## Na4SrTe2F2 (space group P4/mmm)
optB88-vdW results
average electron effective mass: 0.37 m_e

## Sr3LaTa2Fe2O12 (space group P1), no spin
DFT-r2SCAN results
mean atomic volume: 11.9 A^3/atom